WS2 (P63/mmc) (2H polytype, in tension along [2-1-10], other stresses relaxed) was studied in r2SCAN+rVV10 (remark: the structure may change to another form before the highest stress), where its gap between the layers (at 20% tensile strain) equals 2.942 Å, its gap between the layers (at 22.5% tensile strain) equals 2.923 Å and its gap between the layers (at 25% tensile strain) equals 2.920 Å.